Crystal; System; Functional; Remark; E_mix (reference: MgSn5O6 and MgGe5O6 sheets of the same type) [meV per atom]
MgSn4GeO6; ultrathin sheet; DFT-PBEsol; doubtful: the cell and its end members may not have kept one structure; 1.804